Calculated properties

formula  system  method  magnetization M [μB per atom]
MnBiO4  (110) film, about 8 Å thick (on the ordered crystal's own axes)  PBEsol  0.33